First-principles data

Crystal & Space group & System & Theory & Result \\
\hline
K1 Mg1 Sb1 & #129 & (001) surface & r²SCAN+rVV10 & surface energy 0.22 J/m2 \\
Sc5Zr4N10 & C2/m & - & the RPA on the rivals' mixture (on r²SCAN's orbitals) & energy above the rivals' mixture by the RPA 43 meV per atom \\